First-principles data

compound & symmetry & system & functional & result & experiment \\
\hline
In1 Te1 & C2/m, monoclinic & -3% biaxial strain in the (001) plane & PBE+D3(BJ) & cell parameter a 12.02 Å; b 4.320 Å; unit cell dimension c 5.026 Å; mass density 6.551 g cm⁻³; avg. NN distance rNN 2.847 Å; shortest bond length from Te to its first coordination sphere 2.886 Å & unstrained In1 Te1 (tetragonal, I4/mcm): density = 6.29 g/cm³ \\
S1 Se1 Ti1 & P-3m1, trigonal & - & PBE+D3(BJ) & volume 20 Å³/atom & - \\